Calculated properties

MACE-MPA-0 (machine-learned potential) predicts that Tl4ZrTe4 [C2/m] (remark: doubtful: it relaxed to a cell whose proportions differ from the given one's by over 8%) has a shear modulus (Hill average) of 6.57 GPa, a Young's modulus (Hill average) of 16.77 GPa, a Poisson's ratio (Hill average) of 0.277, a longitudinal speed of sound in a polycrystal of 1.719 km/s, a transverse speed of sound in a polycrystal of 0.955 km/s and an elastic Debye temperature of 95.60 K.

HSE predicts that orthorhombic Ca2BiAsO6 [Cmc21] has a calculated band gap of 4.49 eV.